- tetragonal Ba4CuZn (P4/mmm): DFT (PBEsol) elastic stiffness coefficient c33 26.68 GPa, elastic stiffness coefficient c44 8.48 GPa, direction-averaged Drude plasma frequency 3.409 eV, bare in-plane plasma frequency ωp,ab 3.700 eV, c-axis Drude plasma frequency 2.734 eV, (ρλ)_avg over directions 16.74 10⁻¹⁶ Ω m²
- trigonal CsKRb2Te2 (P-3m1): vdW-DF elastic stiffness coefficient c33 17.66 GPa, elastic stiffness coefficient c44 8.07 GPa, Poisson's ratio (Voigt–Reuss–Hill average) 0.311, isotropic aggregate VP 2.546 km s⁻¹, polycrystalline shear wave velocity 1.332 km s⁻¹, Debye temperature (elastic) 124.8 K
- tetragonal Sc4HfRu (P4/mmm): DFT (PBEsol) elastic stiffness coefficient c33 95.38 GPa, elastic stiffness coefficient c44 41.41 GPa, direction-averaged Drude plasma frequency 2.988 eV, bare in-plane plasma frequency ωp,ab 3.200 eV, c-axis Drude plasma frequency 2.511 eV, (ρλ)_avg over directions 15.26 10⁻¹⁶ Ω m²
- tetragonal Ti4HfC4 (I4/m): DFT (PBEsol) elastic stiffness coefficient c33 502.4 GPa, elastic stiffness coefficient c44 144.0 GPa, Poisson's ratio (Voigt–Reuss–Hill average) 0.203, isotropic aggregate VP 8.021 km s⁻¹, polycrystalline shear wave velocity 4.897 km s⁻¹, Debye temperature (elastic) 712.7 K
- RhAu2Zn4 (I4/mmm): DFT (PBEsol) elastic stiffness coefficient c33 187.7 GPa, elastic stiffness coefficient c44 60.53 GPa, Poisson's ratio (Voigt–Reuss–Hill average) 0.332, isotropic aggregate VP 4.260 km s⁻¹, polycrystalline shear wave velocity 2.135 km s⁻¹, Debye temperature (elastic) 284.4 K
- tetragonal CoAuIn4 (P4/mmm): DFT (PBEsol) elastic stiffness coefficient c33 126.7 GPa, elastic stiffness coefficient c44 33.60 GPa, Poisson's ratio (Voigt–Reuss–Hill average) 0.338, isotropic aggregate VP 3.737 km s⁻¹, polycrystalline shear wave velocity 1.850 km s⁻¹, Debye temperature (elastic) 224.0 K
- tetragonal Cu8Al (I4/mmm): DFT (PBEsol) elastic stiffness coefficient c33 198.3 GPa, elastic stiffness coefficient c44 95.21 GPa, Poisson's ratio (Voigt–Reuss–Hill average) 0.338, isotropic aggregate VP 5.297 km s⁻¹, polycrystalline shear wave velocity 2.622 km s⁻¹, Debye temperature (elastic) 386.9 K
- rhombohedral ZnPSe3 (R-3): rVV10 elastic stiffness coefficient c33 35.36 GPa, elastic stiffness coefficient c44 7.11 GPa, frequency of the highest optical mode at Γ in the computed cell 434.3 cm-1, Poisson's ratio (Voigt–Reuss–Hill average) 0.296
- Zr2S2SeTe (P3m1): HSE06+D3(BJ) elastic stiffness coefficient c33 59.16 GPa, elastic stiffness coefficient c44 17.72 GPa, Poisson's ratio (Voigt–Reuss–Hill average) 0.216
- La4Au3Li (P4/mmm): DFT (PBEsol) elastic stiffness coefficient c33 55.27 GPa, elastic stiffness coefficient c44 19.71 GPa, Poisson's ratio (Voigt–Reuss–Hill average) 0.351, isotropic aggregate VP 2.776 km s⁻¹, polycrystalline shear wave velocity 1.329 km s⁻¹, Debye temperature (elastic) 149.4 K
- MoPd4 (I4/m): hybrid DFT (HSE06) elastic stiffness coefficient c33 293.9 GPa, elastic stiffness coefficient c44 113.7 GPa, Poisson's ratio (Voigt–Reuss–Hill average) 0.335, isotropic aggregate VP 5.272 km s⁻¹, polycrystalline shear wave velocity 2.625 km s⁻¹, Debye temperature (elastic) 358.2 K
- Hf6C2O (P-31m): DFT (PBEsol) elastic stiffness coefficient c33 297.3 GPa, elastic stiffness coefficient c44 79.23 GPa, frequency of the highest optical mode at Γ in the computed cell 613.9 cm-1, Poisson's ratio (Voigt–Reuss–Hill average) 0.282, isotropic aggregate VP 4.712 km s⁻¹, polycrystalline shear wave velocity 2.594 km s⁻¹
- trigonal Ta3Zr2CN4 (P3m1): DFT (PBEsol) elastic stiffness coefficient c33 750.9 GPa, elastic stiffness coefficient c44 130.5 GPa, Poisson's ratio (Voigt–Reuss–Hill average) 0.249, isotropic aggregate VP 6.730 km s⁻¹, polycrystalline shear wave velocity 3.889 km s⁻¹, Debye temperature (elastic) 573.0 K
- tetragonal GaVO4 (I-4): DFT (r2SCAN) elastic stiffness coefficient c33 38.89 GPa, elastic stiffness coefficient c44 4.07 GPa, Poisson's ratio (Voigt–Reuss–Hill average) 0.133, isotropic aggregate VP 2.856 km s⁻¹, polycrystalline shear wave velocity 1.859 km s⁻¹, Debye temperature (elastic) 225.6 K
- rhombohedral K2PbHgCl6 (R3): DFT (PBEsol) elastic stiffness coefficient c33 27.45 GPa, elastic stiffness coefficient c44 6.92 GPa, Poisson's ratio (Voigt–Reuss–Hill average) 0.394, isotropic aggregate VP 3.009 km s⁻¹, polycrystalline shear wave velocity 1.257 km s⁻¹, Debye temperature (elastic) 136.3 K
- tetragonal Cu2Rh3Al5 (P4/mmm): DFT (PBEsol) elastic stiffness coefficient c33 235.5 GPa, elastic stiffness coefficient c44 117.4 GPa, Poisson's ratio (Voigt–Reuss–Hill average) 0.283, isotropic aggregate VP 6.371 km s⁻¹, polycrystalline shear wave velocity 3.507 km s⁻¹, Debye temperature (elastic) 494.3 K
- rhombohedral Li2Cd2PBi (R3m): DFT (PBEsol) elastic stiffness coefficient c33 89.29 GPa, elastic stiffness coefficient c44 24.43 GPa, Poisson's ratio (Voigt–Reuss–Hill average) 0.283, isotropic aggregate VP 3.587 km s⁻¹, polycrystalline shear wave velocity 1.974 km s⁻¹, Debye temperature (elastic) 233.1 K
- tetragonal Co3GaAl2 (P4/mmm): DFT (PBEsol) elastic stiffness coefficient c33 296.0 GPa, elastic stiffness coefficient c44 143.6 GPa, Poisson's ratio (Voigt–Reuss–Hill average) 0.266, isotropic aggregate VP 6.822 km s⁻¹, polycrystalline shear wave velocity 3.852 km s⁻¹, Debye temperature (elastic) 568.2 K
- rhombohedral In3AlP3Sb (R3m): DFT (PBEsol) elastic stiffness coefficient c33 118.1 GPa, elastic stiffness coefficient c44 26.97 GPa, Poisson's ratio (Voigt–Reuss–Hill average) 0.292, theoretical Vickers hardness (Hv, empirical model) 4.581 GPa, isotropic aggregate VP 4.710 km s⁻¹, polycrystalline shear wave velocity 2.551 km s⁻¹
- trigonal HfTe2 (P-3m1): DFT (PBEsol) elastic stiffness coefficient c33 38.34 GPa, elastic stiffness coefficient c44 17.66 GPa, frequency of the highest optical mode at Γ in the computed cell 182.5 cm-1, Poisson's ratio (Voigt–Reuss–Hill average) 0.187, isotropic aggregate VP 2.609 km s⁻¹, polycrystalline shear wave velocity 1.618 km s⁻¹
- tetragonal Ti4IrZn3 (P4/mmm): DFT (PBEsol) elastic stiffness coefficient c33 170.7 GPa, elastic stiffness coefficient c44 77.13 GPa, Poisson's ratio (Voigt–Reuss–Hill average) 0.358, isotropic aggregate VP 5.143 km s⁻¹, polycrystalline shear wave velocity 2.422 km s⁻¹, Debye temperature (elastic) 330.3 K
- Ag2SrSnCl6 (R3): DFT (PBEsol) elastic stiffness coefficient c33 35.81 GPa, elastic stiffness coefficient c44 6.91 GPa, Poisson's ratio (Voigt–Reuss–Hill average) 0.428, isotropic aggregate VP 3.251 km s⁻¹, polycrystalline shear wave velocity 1.155 km s⁻¹, Debye temperature (elastic) 131.0 K
- hexagonal Zr4InB2Se (P-6m2): DFT (PBEsol) elastic stiffness coefficient c33 212.1 GPa, elastic stiffness coefficient c44 74.65 GPa, Poisson's ratio (Voigt–Reuss–Hill average) 0.241, isotropic aggregate VP 5.712 km s⁻¹, polycrystalline shear wave velocity 3.335 km s⁻¹, Debye temperature (elastic) 419.2 K
- tetragonal AlRh2NiC (P4/mmm): HISS elastic stiffness coefficient c33 398.7 GPa, elastic stiffness coefficient c44 35.73 GPa, Poisson's ratio (Voigt–Reuss–Hill average) 0.355, isotropic aggregate VP 6.546 km s⁻¹, polycrystalline shear wave velocity 3.106 km s⁻¹, Debye temperature (elastic) 457.6 K
- tetragonal Tl2MnCl5Br (I4mm): DFT (PBEsol) elastic stiffness coefficient c33 28.55 GPa, elastic stiffness coefficient c44 11.25 GPa, maximum local spin moment 2.746 μ_B, Poisson's ratio (Voigt–Reuss–Hill average) 0.305, isotropic aggregate VP 2.461 km s⁻¹, polycrystalline shear wave velocity 1.304 km s⁻¹
- tetragonal Pd5SnSe2 (I4/mmm): rVV10 elastic stiffness coefficient c33 63.52 GPa, elastic stiffness coefficient c44 29.20 GPa, Poisson's ratio (Voigt–Reuss–Hill average) 0.283
- trigonal Pt3Ag2Cu (P-3m1): DFT (PBEsol) elastic stiffness coefficient c33 320.4 GPa, elastic stiffness coefficient c44 44.64 GPa, direction-averaged Drude plasma frequency 6.839 eV, bare in-plane plasma frequency ωp,ab 7.575 eV, c-axis Drude plasma frequency 5.054 eV, (ρλ)_avg over directions 8.724 10⁻¹⁶ Ω m²
- tetragonal CoNi4Al5 (P4/mmm): DFT (PBEsol) elastic stiffness coefficient c33 220.7 GPa, elastic stiffness coefficient c44 133.5 GPa, Poisson's ratio (Voigt–Reuss–Hill average) 0.307, isotropic aggregate VP 6.797 km s⁻¹, polycrystalline shear wave velocity 3.589 km s⁻¹, Debye temperature (elastic) 527.2 K
- tetragonal BaMgGa3 (I-4m2): DFT (PBEsol) elastic stiffness coefficient c33 77.59 GPa, elastic stiffness coefficient c44 45.26 GPa, Poisson's ratio (Voigt–Reuss–Hill average) 0.223, isotropic aggregate VP 4.113 km s⁻¹, polycrystalline shear wave velocity 2.457 km s⁻¹, Debye temperature (elastic) 284.6 K
- ZnSiO3 (R3c): DFT (PBEsol) elastic stiffness coefficient c33 386.3 GPa, elastic stiffness coefficient c44 127.5 GPa, frequency of the highest optical mode at Γ in the computed cell 811.6 cm-1, Poisson's ratio (Voigt–Reuss–Hill average) 0.255, isotropic aggregate VP 8.916 km s⁻¹, polycrystalline shear wave velocity 5.111 km s⁻¹
- rhombohedral Ga4Te2SeS (R3m): rVV10 elastic stiffness coefficient c33 35.59 GPa, elastic stiffness coefficient c44 10.20 GPa, Poisson's ratio (Voigt–Reuss–Hill average) 0.262
- tetragonal KNaMg2As2 (P4mm): DFT-LDA elastic stiffness coefficient c33 53.18 GPa, elastic stiffness coefficient c44 9.14 GPa, Poisson's ratio (Voigt–Reuss–Hill average) 0.294, isotropic aggregate VP 4.363 km s⁻¹, polycrystalline shear wave velocity 2.358 km s⁻¹, Debye temperature (elastic) 272.7 K